We ran Slack's formula on r2SCAN's elastic constants on monoclinic ScGaO₃ (scandium gallium oxide) in No. 12 and found that its phonon thermal conductivity at T = 300 K (Slack model) is 9.1 W/(m·K).

We ran r2SCAN+rVV10 on HgZnSi2As4 in I-4 and found that its κ_ph,a (300 K, r2SCAN BTE) is 5.10 W/(m·K), its BTE-calculated b-direction phonon thermal conductivity κ_ph at 300 K in r2SCAN is 5.10 W/(m·K), its κ_L,c(300 K) from DFT (r2SCAN) + phonon BTE is 4.02 W/(m·K), its phonon mean-free-path at a normalised accumulated thermal conductivity of 0.5 at 300 K (Peierls–Boltzmann equation, r²SCAN) is 112.5 nm, its lattice contribution to the thermal conductivity at 300 K (directional average, single isotope per element, r2SCAN + BTE) is 4.82 W/(m·K) and its relative weight of four-phonon processes in the scattering of heat-conducting phonons at 300 K (r2SCAN Boltzmann transport) is 17.2 %.